DFT results

Within DFT (r2SCAN), plutonium disilicide (No. 191) (remark: not the ground state; doubtful: the cell isn't fully relaxed) is found to have a density of states within about 0.2 eV of the Fermi level of 1.059 states/eV per atom, a mean Fermi velocity of 2.698 10⁵ m/s, a spin polarisation near the Fermi level of 35.86 % and a largest spin moment on one atom of 5.081 μB.